r²SCAN+rVV10 run on Co5Ni (Cmmm, No. 65), uniaxially strained by +0.8% along [100] finished: total magnetic moment per atom = 1.66 μ_B/atom
HSE06 run on Fe4IrNiGe2 (P-4m2, No. 115) finished: total magnetic moment per atom = 1.49 μ_B/atom
HSE06 run on Y2FeAu (P4/mmm, No. 123), biaxially strained by +1.5% in the (001) plane (remark: doubtful) finished: total magnetic moment per atom = 0.54 μ_B/atom
HISS run on CsRbCdNiF6 (F-43m, No. 216), ferromagnetic finished: total magnetic moment per atom = 0.20 μ_B/atom
HISS run on U2CoS5 (C2/c, No. 15), (001) biaxial strain, ε_∥ = +4.5%, ε_⊥ = 0 finished: total magnetic moment per atom = 0.62 μ_B/atom
r²SCAN run on VFeCu4 (Cmmm) (remark: doubtful) finished: total magnetic moment per atom = 0.00 μ_B/atom
r²SCAN run on Fe2PdNi5 (Pmmm, No. 47) finished: total magnetic moment per atom = 1.27 μ_B/atom
TM run on AuCo2Sn2 (Pmma) finished: total magnetic moment per atom = 0.16 μ_B/atom
PBEsol run on CrFe2Rh (I4/mmm, No. 139) (remark: doubtful) finished: total magnetic moment per atom = 0.59 μ_B/atom
WC run on CdCr2GeO6 (R3, No. 146), cell parameters taken from CdCr2SnO6 finished: total magnetic moment per atom = 0.60 μ_B/atom
LDA+U run on C10H24Cu2N4O8 (P-1), at 4 GPa (remark: not the ground state) finished: total magnetic moment per atom = 0.04 μ_B/atom
HSE12s run on hexagonal cesium vanadium trichloride (P63/mmc, No. 194) finished: total magnetic moment per atom = 0.60 μ_B/atom
AM05 run on LiCrS2 (C2/m, No. 12), at 6 gigapascals finished: total magnetic moment per atom = 0.00 μ_B/atom
TPSS run on Ca2RhAlO6 (C2/m) finished: total magnetic moment per atom = 0.19 μ_B/atom
PBEsol run on Sm2CrMoO8 (I-4m2, No. 119), uniaxially strained by +3% along [001] finished: total magnetic moment per atom = 1.00 μ_B/atom
MVS run on Pd3Co2In2 (C2/m, No. 12), biaxially strained by -3% in the (100) plane finished: total magnetic moment per atom = 0.53 μ_B/atom